First-principles data

compound, symmetry, system, theory, remark, result
m-HfO₂, -, "calcium-sulfur pair (Ca_Hf–S_O), charge -1, spin 1/2, on the O site with 3 Hf at a mean 2.08 Å, about C1 symmetry, nucleus: O with 2 Hf at 1.97 to 2.03 Å and 1 Ca at 2.22 Å, 3.11 Å from the atom with the most spin", PBEsol on HSE06 geometries, this charge is never the stable one, isotropic hyperfine parameter a for ¹⁷O -4.81 MHz; anisotropic part b of the ¹⁷O hyperfine interaction (A∥ = a_iso + 2b) -3.08 MHz; eQV_zz/h at the ¹⁷O nucleus -0.99 MHz; integrated spin magnetization in the atom's Voronoi volume 0.022 electrons
HfZrO₄, Pc, "lanthanum-tantalum pair (La_Hf–Ta_Hf), polar orthorhombic phase, Hf and Zr in alternate (001) planes, charge +1, spin 1/2, about C1 symmetry, nucleus: O with 1 O at 2.08 Å, 1 Hf at 2.10 Å, 1 Zr at 2.10 Å and 1 La at 2.32 Å, with the most spin", HSE06, "a lower, rearranged state exists", isotropic hyperfine parameter a for ¹⁷O -59.4 MHz; anisotropic part b of the ¹⁷O hyperfine interaction (A∥ = a_iso + 2b) -86.1 MHz; eQV_zz/h at the ¹⁷O nucleus -8.94 MHz; quadrupolar asymmetry parameter η_Q 0.38; integrated spin magnetization in the atom's Voronoi volume 0.523 electrons; s-orbital spin population in the atom's PAW sphere 0.011 electrons
baddeleyite (ZrO₂), -, "palladium incorporated on the zirconium sublattice, charge -1, spin 1/2, about C1 symmetry, nucleus: O with 3 Zr at 2.09 to 2.20 Å and 1 Pd at 2.25 Å, 2.25 Å from the atom with the most spin", r²SCAN on HSE06 geometries, in a test radical the isotropic part was over 25% off the all-electron value, isotropic hyperfine parameter a for ¹⁷O -76.4 MHz; anisotropic part b of the ¹⁷O hyperfine interaction (A∥ = a_iso + 2b) -16.4 MHz
alpha-Al₂O₃, -, "magnesium-yttrium pair (Mg_Al–Y_Al), charge +2, spin 3/2, about C1 symmetry, nucleus: O with 3 Al at 1.90 to 1.95 Å, 1 O at 2.18 Å and 1 Mg at 2.41 Å, 2.79 Å from the atom with the most spin", HSE06, -, isotropic hyperfine parameter a for ¹⁷O -19.1 MHz; anisotropic part b of the ¹⁷O hyperfine interaction (A∥ = a_iso + 2b) -33.3 MHz; eQV_zz/h at the ¹⁷O nucleus -9.85 MHz; quadrupolar asymmetry parameter η_Q 0.22; integrated spin magnetization in the atom's Voronoi volume 0.623 electrons; s-orbital spin population in the atom's PAW sphere 0.012 electrons
rutile TiO₂, P4₂/mnm, "cobalt incorporated on the titanium sublattice, charge +1, spin 1, about C1 symmetry, nucleus: O with 3 Ti at 1.93 to 1.98 Å, 2.81 Å from the atom with the most spin", HSE06, this charge is never the stable one, isotropic hyperfine parameter a for ¹⁷O -1.83 MHz; anisotropic part b of the ¹⁷O hyperfine interaction (A∥ = a_iso + 2b) -1.67 MHz; eQV_zz/h at the ¹⁷O nucleus 1.89 MHz; quadrupolar asymmetry parameter η_Q 0.62; integrated spin magnetization in the atom's Voronoi volume 0.017 electrons; s-orbital spin population in the atom's PAW sphere 0.001 electrons
B1 MgO, -, "titanium-vacancy pair (Ti_Mg–V_O), charge -1, spin 3/2, about C4v symmetry, nucleus: O with 6 Mg at 2.06 to 2.15 Å, 3.57 Å from the atom with the most spin, mean of 4 alike", HSE06, -, isotropic hyperfine parameter a for ¹⁷O -7.50 MHz; anisotropic part b of the ¹⁷O hyperfine interaction (A∥ = a_iso + 2b) -1.03 MHz; eQV_zz/h at the ¹⁷O nucleus 0.25 MHz; quadrupolar asymmetry parameter η_Q 0.09; integrated spin magnetization in the atom's Voronoi volume 0.020 electrons; s-orbital spin population in the atom's PAW sphere 0.002 electrons
rutile GeO₂, -, "zinc incorporated on the germanium sublattice, charge 0, spin 1, about Cs symmetry, nucleus: O with 2 Ge at 1.95 to 1.97 Å and 1 Zn at 2.09 Å, with the most spin", DD-PBE0 on HSE06 geometries, -, isotropic hyperfine parameter a for ¹⁷O -28.2 MHz; anisotropic part b of the ¹⁷O hyperfine interaction (A∥ = a_iso + 2b) -62.3 MHz; eQV_zz/h at the ¹⁷O nucleus -11.9 MHz; integrated spin magnetization in the atom's Voronoi volume 0.855 electrons